Simulation summary

formula; system; functional; remark; transition level above valence band (+1/0) [eV]; pressure coefficient of the transition level's height above the valence band (+1/0) [meV/GPa]; pressure coefficient of the transition level's depth below the conduction band (+1/0) [meV/GPa]
Ge-I; carbon interstitial (C_i), most favourable atomic arrangement for each defect charge; hybrid DFT (HSE06); the spin is unsure; 0.29; -11; 62